Computed values

Compound  Space group  System  Method  Remark  Result
ion-pair dissociation of gaseous NiS into Ni⁺ and S⁻ by electron impact  -  -  ωB97M-V//ωB97X-D3(BJ)  not checked against measurements  thermochemical threshold energy at 0 K 8.71 eV
monoclinic hafnia  P2_1/c  Mo at an interstitial site, net spin 1 μB at charge +3 and 2 μB at charge +2, in a metastable form at charge +2  HISS  a lower electronic state was found; such values missed their lab check  vertical emission energy if radiative (electron capture at charge +3) 1.38 eV; vertical photoionization energy (electron release from charge +2) 4.41 eV
HN(CH3)2 adsorbed on the Cu(111) surface  -  -  rev-vdW-DF2  this method missed its lab check on binding energies  harmonic free energy of adsorption at 10 Pa (200 °C) 0.40 eV; harmonic free energy of adsorption at 10 Pa (300 °C) 0.65 eV; harmonic free energy of adsorption at 10 Pa (400 °C) 0.89 eV
α-quartz silicon dioxide  P3_221  pair made of an Al atom occupying a Si lattice site and an Al atom occupying a Si lattice site, charge -1, spin 1/2, about C1 symmetry, nucleus: Al with 4 O at 1.70 to 1.82 Å, part of the defect, 1.82 Å from the atom with the most spin  HSE  the isotropic part lacks core polarization  isotropic ²⁷Al hyperfine coupling a -24.4 MHz; axial ²⁷Al hyperfine coupling b (A∥ = a + 2b) 1.20 MHz
thermal ALD of Ru on Ru(0001) from Ru(cymene)(chd), then HCOOH  -  doses: 10 Pa for 2 s then 100 Pa for 10 s, with 5 s purges, chd: 1,3-cyclohexadiene, cymene: p-cymene  a mean-field microkinetic model on optB88-vdW//rev-vdW-DF2 (worse than guessing on published processes)  this model missed its lab check; the model has no sink for the precursor's carbon, so any that stays limits growth; near this end, the cycles swing, perhaps falsely, and their mean is taken  lowest temperature of the ALD window (scanned from 50 to 400 °C) 400 °C
free pair of neutral neon and zinc atoms  -  lowest electronic state found, positive if the Zn end is positive  scalar-relativistic r2SCAN  -  dipole moment (1 Å apart) -4.48 D; dipole moment (1.1 Å apart) -4.42 D; dipole moment (1.2 Å apart) -4.22 D; dipole moment (1.3 Å apart) -3.95 D; dipole moment (1.4 Å apart) -3.66 D; dipole moment (1.5 Å apart) -3.35 D
the gas-phase reaction YCp2(SMe) → YCp2 + SMe  -  -  a collision-limit estimate on ωB97M-V//PBE0-D3(BJ)  not checked against measurements  log10 of an upper bound on the high-pressure rate constant in s⁻¹ (200 °C) -24.1; log10 of an upper bound on the high-pressure rate constant in s⁻¹ (300 °C) -16.6; log10 of an upper bound on the high-pressure rate constant in s⁻¹ (400 °C) -11.3
4H-silicon carbide  -  pair made of the C vacancy and a P atom occupying a Si lattice site, 4H polytype, charge -1, on the C site with 4 Si at 1.89 Å and the Si site with 4 C at 1.89 to 1.90 Å  r²SCAN  such values missed their lab check  initial-state C 1s binding-energy shift from the perfect crystal (one atom 3.9 Å from the defect's centre) -0.60 eV; initial-state C 1s binding-energy shift from the perfect crystal (mean over 2 atoms 4.0 Å from the defect's centre) -0.58 eV
an O vacancy with 2 N in place of 2 O beside it near the interface of amorphous HfO2 on amorphous In2O3  -  0.6 Å into the amorphous In2O3 from interface 1  HISS  one site in one model; the glass itself may hold the carrier; the defect moves or rebonds away from this site; includes a wider rearrangement of the stack; an unsure charge correction; the same calculation in HSE06 missed its lab check  transition level above valence band of amorphous In2O3 (+3/+2) 2.88 eV
the reaction Ti(Cp)* → Ti(cyclo[CCHCHCHCH])* + H* on Si-terminated C49-TiSi2(021) (axes a < c < b)  -  -  rev-vdW-DF2  -  C-H distance in the transition state (breaking bond) 1.65 Å; magnitude of the transition state's imaginary frequency (rigid slab) 1304 cm-1; net Bader charge on the adsorbate in the transition state 0.01 e; zero-point correction to the forward barrier -0.20 eV
alpha-AlF3 (01-12), 5-fold coordinated site  -  reaction Al* + 3 F* + 2 SiCl4(g) → Al vacancy + AlFCl2(g) + 2 SiFCl3(g) at a top Al atom (originally bonded to 5 F), 1.92 nm² cell  RPBE//r2SCAN+rVV10  r2SCAN+rVV10 missed its lab check on which materials etch  overall reaction energy per atom removed 2.72 eV
bare W(110) surface  -  reaction MoF6 → MoF5* + F* at a full inhibitor layer of aniline (bound by aniline → C6H6N* + ½ H2; 2.0 per nm²), 1.48 nm² cell  r2SCAN+rVV10  an unconfirmed saddle  Bader charge of the reacting W atom at the transition state 0.27 e; Bader charge of the reacting Mo atom at the transition state 1.98 e; Bader charge of the reacting F atom at the transition state -0.75 e
an N vacancy near the interface of Si3N4 on the polar faces of GaN  -  6.0 Å into the GaN from interface 2, the N face, (000-1), of GaN against Si3N4, total charge +2, reaction: H in the N vacancy → the vacancy + H on a nearby anion  HISS + transition-state theory with a kT/h prefactor  one path at one site in one model; not checked against measurements  log10 of the zero-point-corrected forward rate per second (at 125 °C) -20.5; log10 of the zero-point-corrected forward rate per second (at 400 °C) -6.6
reaction cyclo[C(CH2CH3)CH2CH2CHCH]* → EtCpH* + H* on Al/Ni-terminated NiAl(110)  -  EtCpH: 1-ethylcyclopentadiene  harmonic transition-state theory on rev-vdW-DF2  this method missed its lab check on barriers  log10 of the forward rate constant in s⁻¹ (200 °C) 8.3; log10 of the forward rate constant in s⁻¹ (300 °C) 9.3; log10 of the forward rate constant in s⁻¹ (400 °C) 10.0; log10 of the backward rate constant in s⁻¹ (300 °C, per site at unit coverages) 8.1
gas-phase dissociation GaMe(hfac)⁺ → Ga(hfac) + CH3⁺  -  hfac: hexafluoroacetylacetonato  ωB97M-V//ωB97X-D3(BJ)  not checked against measurements  dissociation energy at 0 K 4.39 eV
OSG (SiCOH) with two methyl groups per three Si atoms (modeled as Si27C18O45H54)  -  one Ar atom, at one cell's lowest site, centred 2.79 Å from the nearest atom of the undisturbed glass, closest contact Ar to H 2.89 Å  PBE0-D3(BJ) on r2SCAN+rVV10 geometries  not checked against measurements; the glass is a bond-switching model  solution energy (from the free gas, negative if bound) -0.21 eV
monoclinic ZrO2  P21/c  interstitial O, charge -2  r²SCAN  -  Bader charge of O (one atom 2.7 Å from the defect's centre) -1.30 e; Bader charge of O (mean over 2 atoms 3.0 Å from the defect's centre) -1.37 e; Bader charge of O (one atom 3.1 Å from the defect's centre) -1.36 e; Bader charge of Zr (one atom 3.2 Å from the defect's centre) 2.66 e; Bader charge of Zr (mean over 2 atoms 3.3 Å from the defect's centre) 2.64 e; Bader charge of O (one atom 4.2 Å from the defect's centre) -1.36 e
amorphous Al2O3 with 7.2 OH per nm²  -  C atom (bonded to 3 H and In; one of 3 alike) of intact adsorbed InMe3, coverage 0.90 per nm²  PBEsol ΔSCF on r2SCAN+rVV10 geometries  its lab check passed, but had no case like this; one small patch, and a learned potential made the glass; the surface is metastable, as it has a lower form; at best metastable, as a reacted form is lower; a bond of the surface opens  core-level C 1s binding energy (from the vacuum level of the adsorbate-free surface, calibrated to one measured line) 287.97 eV
amorphous In-Zn oxide (In:Zn = 1:1)  -  O atom (bonded to 3 In and 1 Zn; 2.61 Å from the defect) at an O vacancy holding one H (charge +1; as H on metal; the missing O was bonded to 4 In; nearest metals In at 2.1 Å, In at 2.2 Å, In at 2.8 Å, Zn at 3.2 Å and In at 3.2 Å)  r²SCAN  not checked against measurements; a learned potential made the glass; includes a lasting rearrangement of the glass; without the cell's charged background, about 0.2 eV higher per unit of positive charge; with the core hole its sign may differ  initial-state O 1s binding-energy shift (relative to its element's mean in the defect-free film) 0.61 eV; initial-state O 1s binding-energy shift (relative to the same atom without the defect) 0.51 eV
gaseous ZrCl(NH2)3  -  name: triamidochlorozirconium  CCSD(T)//ωB97X-D3(BJ)  not checked against measurements; the ion is at best metastable  anion vertical detachment energy 0.95 eV
tetragonal GeSi3  P-4m2  F atom occupying a Ge lattice site, an ordered alloy, with the pure elements as reservoirs  r2SCAN with HSE06 band edges  not checked against measurements  formation energy with Fermi level in mid gap -0.30 eV; most stable charge with Fermi level in mid gap 0.00 e
the gas-phase reaction Cu(acac)(N2) → Cu(acac) + N2  -  acac: acetylacetonato  a collision-limit estimate on r2SCAN-D4//PBE0-D3(BJ)  not checked against measurements  log10 of an upper bound on the high-pressure rate constant in s⁻¹ (200 °C) 4.2; log10 of an upper bound on the high-pressure rate constant in s⁻¹ (300 °C) 6.5; log10 of an upper bound on the high-pressure rate constant in s⁻¹ (400 °C) 8.0
bare Mo(110) surface  -  reaction Ru(tmm)(CO)3 → Ru(tmm)(CO)2* + CO* (Ru(tmm)(CO)3 = tricarbonyl(trimethylenemethane)ruthenium) at a full inhibitor layer of acetylacetone (enol) (bound by Hacac → C5H7O2* + ½ H2; 3.3 per nm²), 1.54 nm² cell  r2SCAN+rVV10  not checked against measurements  reaction energy (from the separated reactants to the adsorbed products) 0.27 eV
(0001) face of beta-Si3N4 covered with 6.0 OH and 6.0 NH per nm²  -  ordered monolayer of the silanetriol C12H28O3Si (O-H* + R-Si(OH)3 → O-Si(OH)2R* + H2O, R = dodecyl)  BEEF-vdW on rev-vdW-DF2 geometries  this kind of calculation missed its lab check; the silanes aren't cross-linked  packing density with the lowest energy per molecule (out of 2 and 4) 2.00 molecules/nm²
Nb5Si3  I4/mcm  -  optB88-vdW//rev-vdW-DF2  not checked against measurements  harmonic free energy of formation at 200 °C -0.562 eV/atom; harmonic free energy of formation at 300 °C -0.556 eV/atom; harmonic free energy of formation at 400 °C -0.550 eV/atom
amorphous In-Ga-Zn oxide (In:Ga:Zn = 2:1:2)  -  O atom (bonded to 1 In, 1 Ga and 2 Zn; 3.63 Å from the defect) at an O vacancy (charge +2; the missing O was bonded to 1 Ga and 3 Zn; nearest metals Ga at 1.8 Å, Zn at 2.0 Å, Zn at 2.2 Å, Zn at 2.7 Å and In at 3.6 Å)  r²SCAN  such values missed their lab check; a learned potential made the glass  quadrupole coupling C_Q of ¹⁷O 3.07 MHz; field-gradient asymmetry η 0.38
HfZrO4  Pc  Cu on Hf's site, polar orthorhombic phase, Hf and Zr in alternate (001) planes, charge -2, spin 1/2, about C1 symmetry, nucleus: Cu with 5 O at 1.99 to 2.21 Å, part of the defect and with the most spin  HSE  transition-metal guests' couplings missed their lab check; the orbital term is left out, and may be large  axial ⁶³Cu hyperfine coupling b (A∥ = a + 2b) -297 MHz
free pair of neutral fluorine and cadmium atoms  -  lowest electronic state found, spin-unrestricted  scalar-relativistic r2SCAN  -  net number of unpaired spins (0.2 Å apart) 1; net number of unpaired spins (0.25 Å apart) 3; net number of unpaired spins (0.3 Å apart) 3; net number of unpaired spins (0.35 Å apart) 1; net number of unpaired spins (0.4 Å apart) 1; net number of unpaired spins (0.45 Å apart) 1
alpha-quartz germania  -  Ru atom occupying a Ge lattice site  HSE  -  zero phonon line (electron capture at charge +1) 3.06 eV; relaxation energy (electron capture at charge +1) 0.99 eV; mean phonon energy (electron capture at charge +1) 93 meV; lower bound on the Huang Rhys factor (electron capture at charge +1) 10.7; classical barrier to nonradiative capture (electron capture at charge +1) 1.08 eV; emission peak if radiative (electron capture at charge +1) 2.07 eV
near-interfacial V_O defect containing 2 added F atoms, a-Al2O3 on a-InGaZnO4  -  0.4 Å into the amorphous Al2O3 from interface 2  HISS  one site in one model; shallow levels aren't counted; includes a wider rearrangement of the stack  stable charge across the gap of amorphous InGaZnO4 0.00 e
perovskite YAlO3  -  stress-free, space group Pnma, pseudocubic axes a ≤ b ≤ c  LDA  the same calculation in r2SCAN+rVV10 missed its lab check  soft-mode frequency along a 233 cm-1; soft-mode frequency along b 240 cm-1; soft-mode frequency along c 240 cm-1; soft-mode share of the ionic permittivity along a 0.62; soft-mode share of the ionic permittivity along b 0.32; soft-mode share of the ionic permittivity along c 0.32
S-covered Rh(111) surface at θ = 0.25 ML  -  -  RPBE  the added element's arrangement is assumed  work function 5.15 eV